Calculated properties

tetragonal RbNaS (space group P4/nmm), Pt substituting for Na, 1 in every 8 substituted by N12 → net magnetic moment of the simulation cell (spin only) 1 μ_B, maximum atom-resolved spin moment 0.482 μ_B
monoclinic La$_3$Ni$_4$Si$_2$ (space group C2/m) by DFT (PBEsol) (remark: without LO-TO splitting) → highest phonon wavenumber at q = 0 (without LO–TO splitting) 373 1/cm